DFT results

(10-1) YFeCuGe2 surface (P2_1/m, no. 11) by DFT-PBEsol => specific surface energy 1.56 J/m^2
ZnMoF5 (I-4, no. 82) by r²SCAN+U => ρ 4.29 g cm⁻³